Formula	System	Functional	Remark	Surface energy (mean of both faces, relative to the crystal and free H2O at 0 K) [J/m2]
isolated slab with 6 metal-atom layers built from bulk ferroelectric Pca21 Hf0.5Zr0.5O2 in the (100) orientation	polarization along the c axis, alternating Hf/Zr layers, coverage of 2 H2O per 26 Å² on each surface	PBEsol on r2SCAN+rVV10 geometries	the same calculation in r2SCAN+rVV10 missed its lab check	-0.2